Compound  Space group  Method  V/N [Å³ per atom]
BaN3Ti2  Immm  HSE06  13.1
CdInSc2  Fm-3m  HSE06  22.1